At the r2SCAN+rVV10 level, the band of the bend of OH bonded to Si (mixed with the Si-O stretch of OH bonded to Si; the lower in wavenumber of 2 such; one mode per cell) at the reacting site after the step O-H* + O-Hf(OH)3* → (O)2Hf(OH)2* + H2O (earlier: HfCl4 binds at O-H and loses Cl as HCl, then H2O replaces the grafted group's Cl with OH, releasing HCl (three times)) on a-SiO₂ (4.1 OH/nm²) (simulation cell of 1.5 nm²) (remark: one small patch, and a learned potential made the glass; the product may have lower forms) shows a weight of the assigned motion in the band of 52 %.